The band of the Si-O stretch of O bonded to Hf and Si (mixed with the Hf-O stretch of O bonded to Hf and Si; one mode per cell) at the reacting site after the step O-H* + HfCl4 → O-HfCl3* + HCl on dried amorphous SiO2 surface exposing strained silicon atoms and bearing 1.4 free OH groups per square nanometer (cell area 1.5 nm²) was studied in GGA-PBEsol (remark: one small patch, and a learned potential made the glass; the product may have lower forms), where its mean bond length ⟨r⟩ of the stretching bonds equals 1.634 Å. Within dielectric-dependent range-separated hybrid r2SCAN, Na substituting for B in free-standing single-layer h-BN is found to have a charge state with the lowest formation energy at midgap EF of 0.00 e, an upper limit of the stable charge-state range of 1 e and a lowest stable charge state of -2 e. Mo at the (20-21)[1-210] symmetric tilt grain boundary in hcp Ru (substituting on the most open Ru site, one solute atom per 0.72 nm²) was studied in r²SCAN (remark: this method missed its lab check), where its ΔE_seg (bulk Ru substitutional reference, negative = exothermic segregation) equals -0.21 eV. Within r2SCAN+rVV10//rev-vdW-DF2, H loss from cyclo[CCHCHCHCH]* to the surface, giving cyclo[CCCHCHCH]* + H*, on Mo(110) (remark: not checked against measurements) is found to have a reaction energy for separately adsorbed reactants and products of -0.61 eV. An isolated 0.19 nm thick (100) slab of cubic Mo3Al (Pm-3n) (1 atomic layer, both faces Al/Mo-terminated) was studied in r²SCAN (remark: magnetic here, unlike the bulk, perhaps spuriously; functionals differ widely on its moments), where its max. site magnetic moment equals 1.69 Bohr magnetons, its algebraically smallest magnetic moment on any atom (largest moment defined as positive) equals -1.69 Bohr magnetons and its summed site magnetic moments Σm_i per 3-atom cell equals 0.00 Bohr magnetons. A Zn atom (bonded to 4 O; 2.79 Å from the defect) at interstitial H (charge -1; as a hydroxyl; nearest metals Zn at 2.6 Å, In at 2.7 Å, Ga at 2.7 Å, Zn at 2.8 Å and Ga at 2.9 Å) in amorphous InGaZnO4 with a low mass density of 4.75 g cm⁻³ was studied in LAK on r2SCAN geometries (remark: such values missed their lab check; a learned potential made the glass; metals trap two of the electrons, and in HSE06 such forms are almost never as stable as charge +1; includes a lasting rearrangement of the glass), where its zinc-67 quadrupolar coupling C_Q equals -11.0 MHz. Within r2SCAN-D4//ωB97X-D3(BJ), the gas-phase dissociation InCp → In + Cp (remark: not checked against measurements) is found to have a bond cleavage energy at 0 K of 3.12 eV. Interstitial O in hexagonal La2O3 (P-3m1) (charge +1, spin 1/2, about Ci symmetry, nucleus: La with 7 O at 2.36 to 2.73 Å, 4.73 Å from the atom with the most spin, mean of 2 alike) was studied in HSE (remark: this charge is never the stable one), where its N↑ − N↓ in the atom's Voronoi cell equals 0.000 electrons. A free-standing 2.99 nm thick (100) film of Nb (Im-3m) (18 atomic layers, 300 K, current along [001]) was studied in RPBE on rescaled r2SCAN geometries (remark: not checked against measurements), where its Sharvin conductance per unit width with EF shifted by -0.2 eV equals 63.1 G₀/nm, its Sharvin conductance per unit width with EF shifted by -0.1 eV equals 58.0 G₀/nm, its Sharvin conductance per unit width with EF shifted by +0.1 eV equals 49.8 G₀/nm and its Sharvin conductance per unit width with EF shifted by +0.2 eV equals 42.0 G₀/nm. Within rev-vdW-DF2, the Mo_Rh defect 2.3 Å beneath the Al/Rh-terminated (110) surface of RhAl (remark: this method missed its lab check on pure metals) is found to have a substitution energy of Mo for Rh relative to bulk Mo and bulk Rh of 2.93 eV and a segregation energy relative to the equivalent site 4.3 Å below the surface (negative if this site is favored) of 0.25 eV. AlH2(acac) on Al/Co-terminated CoAl(110) (acac: acetylacetonate) was studied in r2SCAN+rVV10//rev-vdW-DF2 (remark: the same calculation in rev-vdW-DF2 missed its lab check on binding energies; some starts fell apart, so it may be short-lived; the slab's lower magnetic state isn't used), where its harmonic Gibbs free energy of adsorption at 10 Pa and 200 °C equals -2.64 eV, its harmonic Gibbs free energy of adsorption at 10 Pa and 300 °C equals -2.36 eV and its harmonic Gibbs free energy of adsorption at 10 Pa and 400 °C equals -2.09 eV. The reaction Hf(NMe3)* + 4 Cl* → Hf vacancy + HfCl4(NMe3)(g) at a top Hf atom (originally bonded to 4 O and 3 Cl) on chlorinated monoclinic HfO2(-111), with 9.2 Cl per nm² (1.31 nm² cell) was studied in RPBE//r2SCAN+rVV10 (remark: not checked against measurements; includes the strain of a crowded layer; may include a rearrangement of the surface), where its desorption energy of the volatile etch product equals -0.16 eV. Within r2SCAN+rVV10//rev-vdW-DF2, SiF3CH3 on tetragonal MoSi2(112) with Si termination (remark: the same calculation in rev-vdW-DF2 missed its lab check) is found to have an adsorption energy E_ads (negative = bound) of -0.34 eV and an E_f (vs. CH4(g), SiH4(g), HF(g), H2(g)) of -4.46 eV. CHCHCHCHCH adsorbed on I-precovered Rh(111) with 3.0 I atoms per nm² (surface cell area 1.01 nm²) was studied in optB88-vdW//rev-vdW-DF2 (remark: the same calculation in rev-vdW-DF2 missed its lab check on clean surfaces), where its formation energy with CH4(g) and H2(g) as reference states equals 4.38 eV and its adsorption energy penalty vs. the clean surface (positive = weaker binding) equals 0.25 eV. Within r2SCAN+rVV10, vacancy-compensated Sc-doped Pca2₁ Hf0.5Zr0.5O2, Sc on 6.25% of cation sites and vacancies on 1.56% of O sites ((111) film, εxx = εyy = 0%, single SQS cell (Hf15Zr15Sc2O63)) is found to have a mean Born charge of scandium of 3.92 e, a mean Born charge of hafnium of 5.21 e, a mean Born charge of zirconium of 5.30 e and a mean Born charge of oxygen of -2.63 e. Within r2SCAN-D4 on a saddle from the learned potential OrbMol-v2, the gas-phase addition RuOF4 + BH3 → RuH(BH2O)F4 (remark: not checked against measurements; DFT didn't confirm this saddle) is found to have an electronic energy of the transition structure in step 1 of the 2-step singlet mechanism referenced to the isolated reactants of -11.3 kJ mol⁻¹ and an electronic energy of the transition structure in step 2 of the 2-step singlet mechanism referenced to the isolated reactants of -42.1 kJ mol⁻¹. Within B2GP-PLYP-D3(BJ)//ωB97X-D3(BJ), the gas-phase dissociation InMe(iPr) → InMe + iPr (remark: not checked against measurements) is found to have a bond cleavage energy at 0 K of 0.67 eV. Within CCSD(T)//ωB97X-D3(BJ), the electron-induced heterolytic dissociation GaCl(AsH3) → GaCl⁻ + AsH3⁺ in the gas phase (remark: not checked against measurements) is found to have a 0 K thermochemical limit for the reaction of 9.59 eV. gaseous SiH3(iBu) (name: isobutylsilane) was studied in binary-encounter-Bethe (BEB) theory on Hartree-Fock orbitals with an ωB97M-V threshold (remark: not checked against measurements), where its σ_ion (total, electron impact, 12 eV) equals 0.178 Å², its σ_ion (total, electron impact, 15 eV) equals 1.48 Å², its σ_ion (total, electron impact, 20 eV) equals 4.90 Å², its σ_ion (total, electron impact, 30 eV) equals 10.0 Å², its σ_ion (total, electron impact, 50 eV) equals 14.1 Å² and its σ_ion (total, electron impact, 70 eV) equals 14.8 Å². The reaction [C6H6N]* + SiH2I2 → I* + [C6H6N]SiH2I* at a full inhibitor layer of aniline (bound by aniline → C6H6N* + ½ H2; 4.5 per nm²), less one molecule per cell, on TiN(100) (clean surface) (1.78 nm² supercell, gas pressure 10 Pa) was studied in transition-state theory on r2SCAN+rVV10 (remark: not checked against measurements; with estimated vibrations), where its log10 of the frequency factor for reaction of the adsorbed molecule in s⁻¹ at 400 °C equals 13.3 and its lg(k/s⁻¹) for the reaction starting from the adsorbed state, 400 °C equals 3.5. Interstitial Os in diamond cubic Si (Fd-3m) (net spin 1 μB at charge +1 and 2 μB at charge 0) was studied in r²SCAN (remark: such values missed their lab check), where its reorganization energy in charge state +1, from the optimized geometry of charge state 0 equals 0.02 eV, its Huang-Rhys parameter for charge state +1, from the relaxed geometry of charge state 0 equals 0.75, its ħω_eff, charge state q = +1, along the +1/0 configuration coordinate equals 23 meV, its reorganization energy in charge state 0, from the optimized geometry of charge state +1 equals 0.02 eV, its Huang-Rhys parameter for charge state 0, from the relaxed geometry of charge state +1 equals 0.75 and its ħω_eff, charge state q = 0, along the +1/0 configuration coordinate equals 23 meV. the gas-phase reaction InH2(NMe2) → InH3 + MeN=CH2 was studied in ωB97M(2)//PBE0-D3(BJ) (remark: not checked against measurements), where its reaction enthalpy change, ΔH_rxn (298 K) equals 115.6 kJ mol⁻¹. O vacancy with added H near the amorphous HfO2/amorphous InGaZnO4 interface (d_int = 1.0 Å (in a-InGaZnO4, from interface #1)) was studied in TASK (remark: one site in one model; one charge is only metastable; the glass itself may hold the carrier; the passivant doesn't stay bonded at the defect; includes a wider rearrangement of the stack; its depth differs with its charge; the same calculation in HSE06 missed its lab check), where its +1/-1 trap level above the valence band edge of amorphous InGaZnO4 equals 3.06 eV. Within HSE06 on r2SCAN geometries, an O atom (bonded to 2 In and 2 Zn; 2.90 Å from the defect) at interstitial H (charge +1; as a hydroxyl; nearest metals Zn at 2.3 Å, Zn at 2.5 Å, In at 2.5 Å, In at 2.7 Å and In at 2.9 Å) in amorphous In-Ga-Zn oxide (In:Ga:Zn = 5:1:6) (remark: such values missed their lab check; a learned potential made the glass) is found to have a C_Q(¹⁷O) of 2.24 MHz.